We ran DFT-r2SCAN on BaCaGa2Si2 (P63/mmc, no. 194) and found that its free-carrier plasma energy without interband screening is 3.56 eV, its smallest principal Drude plasma energy ħω_p is 2.86 eV, its lowest plasmon energy is 12.20 eV, its solar absorptivity of the opaque material is 59 %, its daylight transmittance of a 10 nm film is 31 % and its width of the photon-energy range with hyperbolic dispersion is 0.00 eV. We ran DFT-r2SCAN on Sc2PdSn (P21/m, no. 11) and found that its plasma frequency is 1.68 eV, its root-mean-square Fermi velocity is 2.81 ×10⁵ m/s, its ρ0 × λ is 53.5 ×10⁻¹⁶ Ω m², its minimum unscreened plasma frequency is 1.53 eV, its ħω_p (max) is 1.90 eV and its resistivity scaling figure of merit ρλ for the best axis is 45.8 ×10⁻¹⁶ Ω m². When Cs2Pt3Se4 (Fmmm) is calculated with r2SCAN+rVV10 shifted to the HSE06 gap, the theoretical excess of the optical onset over the energy gap is 0.15 eV, the photon energy at which the direct absorption coefficient reaches 10 μm⁻¹ is 2.74 eV, the direct absorption coefficient at 589 nm is 0.00 per μm and the ideal solar cell efficiency for a 0.5 μm thick absorber with direct absorption only is 14.5 %. When Cr2SeSCl2 (Pmm2, no. 25) is calculated with r2SCAN+rVV10, the Vzz at the Se nucleus is -4.57 ×10²¹ V/m², the selenium electric field gradient (EFG) asymmetry parameter is 0.90, the Vzz at the S nucleus is 3.01 ×10²¹ V/m², the sulfur electric field gradient (EFG) asymmetry parameter is 0.85, the abs(CQ) for S is 5.04 MHz and the S NQR frequency ν_NQR (highest line) is 2.81 MHz. When K2MnBr4 (P21/m, no. 11) is calculated with r2SCAN+U+rVV10, the first-neighbor distance r(Mn–Br) is 2.49 angstrom and the first-neighbor distance r(K–Br) is 3.25 angstrom. When P4ON6 (Pc, no. 7) is calculated with DFT-r2SCAN, the electron effective mass m* is 0.97 mₑ. We ran r2SCAN+rVV10 on P2Se3 (P21/c) and found that its electron effective mass m* is 1.30 mₑ. We ran DFT-r2SCAN on Zr2FeAu (P4/mmm, no. 123) and found that its σ_abs/V for a small spherical nanoparticle in water at λ = 400–700 nm is 17 μm²/μm³ and its σ_abs/V for a small spherical nanoparticle in water at λ = 700–1350 nm is 6.4 μm²/μm³. When MnP2S6 (C2, no. 5) is calculated with r2SCAN+rVV10, the energy above the hull (EAH) is 40 meV/atom, the cohesive energy per atom is 3.64 eV/atom and the theoretical density is 2.73 g/cc. When ZnPdCl6 (P-31c, no. 163) is calculated with r2SCAN+rVV10, the first-neighbor distance r(Pd–Cl) is 2.33 angstrom and the first-neighbor distance r(Zn–Cl) is 2.44 angstrom. We ran DFT-r2SCAN on ScAl3C3 (P63/mmc, no. 194) and found that its energy separation ΔE to the next valence band is 0.28 eV. When FeClF6 (P21, no. 4) is calculated with r2SCAN+U+rVV10, the effective density of states at the valence band edge at 300 K is 1e+21 per cm³ and the energy offset ΔE to the next same-spin valence band is 0.07 eV.